Measurements on HfSe2 (P-3m1) find an electron mobility of 1.589 cm²/(V s) (single crystal, Hall mobility, n-type, iodine-transported crystal, Hall effect). We ran PBEsol on HSE06 bands + spin-orbit coupling on CdI2-type HfSe2 (6 GPa) and found that its electron mobility at 300 K (mean over directions) is 70.99 cm²/(V s), its electron mobility at 300 K (in the basal plane) is 83.10 cm²/(V s), its electron mobility at 300 K (along c) is 46.78 cm²/(V s), its hole mobility at 300 K (mean over directions) is 169.4 cm²/(V s), its hole mobility at 300 K (in the basal plane) is 110.7 cm²/(V s) and its hole mobility at 300 K (along c) is 286.8 cm²/(V s).
We ran PBEsol on HSE06 bands + spin-orbit coupling on KCdAs [P4/nmm] and found that its electron mobility at 300 K (mean over directions) is 687.0 cm²/(V s), its electron mobility at 300 K (in the basal plane) is 772.1 cm²/(V s), its electron mobility at 300 K (along c) is 516.9 cm²/(V s), its hole mobility at 300 K (mean over directions) is 39.29 cm²/(V s), its hole mobility at 300 K (in the basal plane) is 58.31 cm²/(V s) and its hole mobility at 300 K (along c) is 1.245 cm²/(V s).
Measurements on Si0.25Ge0.75 (alloy, Fd-3m) find an electron mobility of 370 cm²/(V s) (2.9e+16 carriers per cm³). We ran PBEsol on HSE06 bands + spin-orbit coupling on Ge3Si [R3m, no. 160] ((0001) in-plane biaxial strain of +1%) (remark: doubtful) and found that its electron mobility at 300 K (mean over directions) is 11070 cm²/(V s), its electron mobility at 300 K (in the strained plane, on average) is 15550 cm²/(V s), its electron mobility at 300 K (normal to the strained plane) is 2094 cm²/(V s), its hole mobility at 300 K (mean over directions) is 2210 cm²/(V s), its hole mobility at 300 K (in the strained plane, on average) is 1023 cm²/(V s) and its hole mobility at 300 K (normal to the strained plane) is 4584 cm²/(V s).
When RhScLiAs [F-43m, no. 216] is calculated with PBEsol on HSE06 bands + spin-orbit coupling, the electron mobility at 300 K (mean over directions) is 51.22 cm²/(V s) and the hole mobility at 300 K (mean over directions) is 185.9 cm²/(V s).